DFT results

Calculations on ordered Sn<sub>0.5</sub>Ge<sub>0.5</sub>Te in Cm (wavelength: 2000) with HSE06 with independent particles, at 2000 nm yield a refractive index n at 2000 nm from the HSE06 band structure (below the direct band gap) of 5.91 and a birefringence Δn at 2000 nm from the HSE06 band structure (for a photon energy below the direct gap) of 0.336.